Calculated properties

Q: What does r2SCAN + Landauer transport give for substitutional Cl on the Ru site of the Σ9(221)[11̄0] symmetric tilt grain boundary in CsCl-type RuAl (1.25 at/nm² of solute) (remark: this method missed its lab check on pure metals' clean boundaries; may not be converged)?
A: The change in specific resistance relative to the clean grain boundary is 0.322 fΩ m², the resistance-area product is 1.17 fΩ m², the mean probability of electron backscattering at the interface is 61.8 % and the G/A (Landauer) is 0.5267 ×10¹⁵ S/m².

Q: What does PBEsol + Landauer transport give for solute H at the asymmetric Σ75 (3 -4 0)/(2 -11 10) interface between two CsCl-type NiAl grains misoriented by 52.2° (lowest arrangement found, 3.25 solute atoms per nm²) (remark: the same calculation in r2SCAN missed its lab check on pure metals' clean boundaries; may not be converged)?
A: The change in specific resistance relative to the clean grain boundary is 0.033 fΩ m², the resistance-area product is 0.721 fΩ m², the ⟨R⟩ for electrons impinging from the (3 -4 0) grain is 42.5 %, the ⟨R⟩ for electrons impinging from the (2 -11 10) grain is 42.9 % and the G/A (Landauer) is 0.5922 ×10¹⁵ S/m².

Q: What does PBEsol + Landauer transport give for interstitial hydrogen in the asymmetric Σ75 52.2° grain boundary (3 -4 0)/(2 -11 10) of body-centred cubic molybdenum (rank 66 among 210 sites, lowest MLIP energy first, solute density 0.67 nm⁻²) (remark: the same calculation in r2SCAN missed its lab check on pure metals' clean boundaries)?
A: The change in specific resistance relative to the clean grain boundary is 0.014 fΩ m², the resistance-area product is 0.920 fΩ m², the ⟨R⟩ for electrons impinging from the (3 -4 0) grain is 53.2 %, the ⟨R⟩ for electrons impinging from the (2 -11 10) grain is 52.4 % and the G/A (Landauer) is 0.5739 ×10¹⁵ S/m².

Task: estimate the PBEsol + Landauer transport result for Cl at the Σ13 (320)[001] symmetric tilt grain boundary in fcc Cu (substituting for Cu, 4.34 solute atoms per nm²) (remark: the same calculation in r2SCAN missed its lab check on pure metals' clean boundaries; the solute changed the boundary's structure; may not be converged).
Answer: change in specific resistance relative to the clean grain boundary 0.754 fΩ m², resistance-area product 0.869 fΩ m², mean probability of electron backscattering at the interface 50.4 % and G/A (Landauer) 0.5794 ×10¹⁵ S/m²

Task: estimate the LAK + Landauer transport result for Mo at the (20-21)[1-210] symmetric tilt grain boundary in hcp Ru (substituting for Ru, 1.39 solute atoms per nm²) (remark: the same calculation in r2SCAN missed its lab check on pure metals' clean boundaries; may not be converged).
Answer: change in specific resistance relative to the clean grain boundary 0.053 fΩ m², resistance-area product 0.520 fΩ m², mean probability of electron backscattering at the interface 43.9 % and G/A (Landauer) 0.8444 ×10¹⁵ S/m²

Task: estimate the LAK + Landauer transport result for boron at the Σ3 (111) coherent twin boundary with a [1-10] tilt axis in fcc rhodium (interstitial solute, 5.33×10¹⁴ atoms/cm²) (remark: the same calculation in r2SCAN missed its lab check on pure metals' clean boundaries; the solute hardly binds there; the solute's site lies off the boundary plane; may not be converged).
Answer: change in specific resistance relative to the clean grain boundary 0.143 fΩ m², resistance-area product 0.210 fΩ m², mean probability of electron backscattering at the interface 32.0 % and G/A (Landauer) 1.519 ×10¹⁵ S/m²

Q: What does r2SCAN + Landauer transport give for fcc Ir bicrystal with an asymmetric 52.2° Σ75 boundary (3 -4 0)∥(2 -11 10) and interstitial O at the boundary (rank 16 among 132 sites, lowest MLIP energy first, solute density 0.9 nm⁻²) (remark: this method missed its lab check on pure metals' clean boundaries)?
A: The change in specific resistance relative to the clean grain boundary is 0.024 fΩ m², the resistance-area product is 0.610 fΩ m², the ⟨R⟩ for electrons impinging from the (3 -4 0) grain is 55.6 %, the ⟨R⟩ for electrons impinging from the (2 -11 10) grain is 54.9 % and the G/A (Landauer) is 0.9054 ×10¹⁵ S/m².

Q: What does r2SCAN + Landauer transport give for C occupying Si sites at the (131) twin plane in C54 TiSi2 (1.37 solutes/nm², a < b < c setting) (remark: this method missed its lab check on pure metals' clean boundaries; may not be converged)?
A: The change in specific resistance relative to the clean grain boundary is -0.21 fΩ m², the resistance-area product is 1.73 fΩ m², the mean probability of electron backscattering at the interface is 51.9 % and the G/A (Landauer) is 0.3003 ×10¹⁵ S/m².

Q: What does LAK + Landauer transport give for θ-CuAl2 (101)[010] STGB containing Mo substituted for Al (solute coverage 4.34 atoms/nm²) (remark: the same calculation in r2SCAN missed its lab check on pure metals' clean boundaries; a lower structure of the clean boundary exists; the solute changed the boundary's structure; may not be converged)?
A: The change in specific resistance relative to the clean grain boundary is 1.2 fΩ m², the resistance-area product is 1.87 fΩ m², the mean probability of electron backscattering at the interface is 64.2 % and the G/A (Landauer) is 0.3427 ×10¹⁵ S/m².

Task: estimate the r2SCAN + Landauer transport result for (110)-twinned MnP-type NiSi with Ni replaced by Mo at the twin boundary (solute coverage 2.94 atoms/nm²) (remark: this method missed its lab check on pure metals' clean boundaries; may not be converged).
Answer: change in specific resistance relative to the clean grain boundary 0.76 fΩ m², resistance-area product 1.93 fΩ m², mean probability of electron backscattering at the interface 53.9 % and G/A (Landauer) 0.2789 ×10¹⁵ S/m²